Within r2SCAN on HSE06 geometries, a Mg–Ga defect pair (MgIn–GaIn) in bixbyite indium oxide (charge 0, spin 1/2, on the In site with 6 O at a mean 2.18 Å and the In site with 6 O at a mean 2.19 Å, about C1 symmetry, nucleus: In with 6 O at 2.11 to 2.33 Å, 2.33 Å from the atom with the most spin) (remark: a lower, rearranged state exists) is found to have a quadrupolar coupling constant C_Q of ¹¹⁵In of 177 MHz and a spin density integrated over the atom's Voronoi cell of -0.005 electrons.